Simulation summary

compound, system, method, remark, result
"SiF4_ad → SiF3_ad + F_ad on IrSi (011) (Si-terminated, axes b < a < c)", -, RPBE//rev-vdW-DF2, -, E_TS relative to the gas-phase reactant 1.02 eV
the reaction SiHI3* → SiHI2* + I* on Ni/Si-terminated NiSi(010) (axes b < a < c), -, RPBE//rev-vdW-DF2, a reactant or product has no intact minimum, E_TS relative to the gas-phase reactant -0.67 eV
RuO4* → RuO3* + O* on Ru(0001) precovered with 11.8 H/nm², 1.02 nm² of surface per periodic cell, RPBE//rev-vdW-DF2, -, E_TS relative to the gas-phase reactant -1.34 eV
SiClI3_ads → SiI3_ads + Cl_ads on silicon-terminated tetragonal MoSi2(112), -, r2SCAN+rVV10//rev-vdW-DF2, "the same calculation in rev-vdW-DF2 missed its lab check; the barrier may be far too high, as the path may not begin at the reactant's lowest pose; DFT didn't follow the whole path; an earlier saddle may be higher", E_TS relative to the gas-phase reactant -0.93 eV
SiBrCl3* decomposition to SiCl3* + Br* on the Si termination of C49-TiSi2(021) in the a < c < b cell setting, -, RPBE//rev-vdW-DF2, the saddle is mainly another motion than the bond's breaking, E_TS relative to the gas-phase reactant 1.17 eV
Zn(C2H5)Cl* fragmentation step giving ZnCl* + C2H5* on an Co(0001) slab, -, rev-vdW-DF2, "this method missed its lab check; only an estimate, as no saddle converged; a reactant or product has no intact minimum", E_TS relative to the gas-phase reactant -0.98 eV
the reaction CH3C(CH2)CH3* → CH3C(CH2)CH2* + H* on Al/Rh-terminated RhAl(110), -, RPBE//rev-vdW-DF2, -, E_TS relative to the gas-phase reactant 0.96 eV
"loss of one F atom from adsorbed SiF4 to the Co/Si-terminated CoSi(100) surface, leaving SiF3* and F*", -, RPBE//rev-vdW-DF2, DFT didn't follow the whole path, E_TS relative to the gas-phase reactant 1.27 eV
reaction Mo(PhEt)2* → Mo(cyclo[C(CHCH3)CHCHCHCHCH])(PhEt)* + H* on Mo(110) precovered with 4.6 NH per nm², "1.75 nm² cell, PhEt: ethylbenzene", r2SCAN+rVV10//rev-vdW-DF2, the same calculation in rev-vdW-DF2 missed its lab check on clean surfaces' barriers; any barrier to entering the layer is left out, E_TS relative to the gas-phase reactant -1.19 eV
SiBr3CH3(ads) → SiBr2CH3(ads) + Br(ads) on Si-terminated Mo3Si(110), -, optB88-vdW//rev-vdW-DF2, the same calculation in rev-vdW-DF2 missed its lab check; DFT didn't follow the whole path, E_TS relative to the gas-phase reactant -0.52 eV
elementary step Si2Cl6* → SiCl2SiCl3* + Cl* on the Si-terminated (011) surface of PtSi (axes b < a < c), -, RPBE//rev-vdW-DF2, -, E_TS relative to the gas-phase reactant 1.19 eV
"splitting of adsorbed BH2N(C(CH3)(NCH3))(CH3) into surface-bound BH2 and N,N'-dimethylacetamidinate fragments on the (111) face of iridium", "Me-amd: N,N'-dimethylacetamidinate", r2SCAN+rVV10//rev-vdW-DF2, "the same calculation in rev-vdW-DF2 missed its lab check; only an estimate, as no saddle converged; further bonds break past the saddle", E_TS relative to the gas-phase reactant -2.75 eV
the reaction Cu(hfac)2* → Cu(CF3C(O)CC(CF3)O)(hfac)* + H* on Al-terminated θ-CuAl2(001) precovered with 0.5 hfac per nm², "1.83 nm² cell, hfac: hexafluoroacetylacetonate", optB88-vdW//rev-vdW-DF2, the same calculation in rev-vdW-DF2 missed its lab check on clean surfaces' barriers; the surface itself rearranges, E_TS relative to the gas-phase reactant -3.86 eV; difference in gas-referenced transition-state energy between the covered and clean surfaces (covered − clean) 0.60 eV
the reaction Rh(EtCp)(cod)* → Rh(cyclo[CH2CH2CHCHCH2CHCHCH])(EtCp)* + H* on Rh(111), "cod: 1,5-cyclooctadiene", RPBE//rev-vdW-DF2, -, E_TS relative to the gas-phase reactant 1.19 eV
the reaction AlCl* → Al* + Cl* on Al/Ni-terminated NiAl(110) precovered with 10.7 O per nm², 0.94 nm² cell, rev-vdW-DF2, "this method missed its lab check on clean surfaces' barriers; the surface itself rearranges; any barrier to entering the layer is left out; only an estimate, as no saddle converged; the top lies below the separated reactants or products", E_TS relative to the gas-phase reactant -2.75 eV
"loss of one Cl atom from adsorbed Al(CH3)2Cl to the Ni(111) surface, leaving Al(CH3)2* and Cl*", -, RPBE//rev-vdW-DF2, the path may not begin at the reactant's pose; it probably has a faster way to split; the top lies below the separated reactants or products, E_TS relative to the gas-phase reactant -0.19 eV